First-principles data

With r2SCAN on r2SCAN+rVV10 geometries, we obtain for a C atom (in C2H6N; bonded to 3 H and N; one of 2 alike) of the adsorbed product of the step Ta(NMe2)5 → Ta(NMe2)4* + NMe2* on bare (111)-oriented iridium surface (coverage 0.98 per nm²) (remark: the product may have lower forms) a ground-state Bader charge of C of 0.36 e, a C Bader charge (core-hole state, incl. hole charge) of -0.75 e, a screening electrons gained by the adsorbate with the core hole (Bader count, which overstates charge transfer) of 0.68 and a peak-to-peak variation of the initial-state carbon 1s shift among like atoms of 0.06 eV. With r2SCAN on r2SCAN+rVV10 geometries, we obtain for a C atom (bonded to 3 H and N; one of 4 alike) of intact adsorbed SiMe2(NMe2)2 on bare Pd(111) (coverage 0.95 per nm²) a ground-state Bader charge of C of 0.28 e, a C Bader charge (core-hole state, incl. hole charge) of -0.81 e and a screening electrons gained by the adsorbate with the core hole (Bader count, which overstates charge transfer) of 0.46. With r2SCAN on r2SCAN+rVV10 geometries, we obtain for a C atom (bonded to H and 2 C) of intact adsorbed PhSH on bare (0001)-oriented cobalt surface (coverage 1.19 per nm²) (remark: at best metastable, as a reacted form is lower) a ground-state Bader charge of C of -0.23 e, a C Bader charge (core-hole state, incl. hole charge) of -1.24 e and a screening electrons gained by the adsorbate with the core hole (Bader count, which overstates charge transfer) of 0.87. With r2SCAN on r2SCAN+rVV10 geometries, we obtain for a C atom (in C4F5; bonded to 2 F and C; C-F 1.30 to 1.31 Å, C-C 1.34 Å) of reacted hexafluorobutadiene (split into C4F5 (on Si) and F (on Si)) on Si(100)-(2×1), with one F on each dimer atom (coverage 0.85 per nm²) (remark: other products may be lower) a ground-state Bader charge of C of 1.01 e.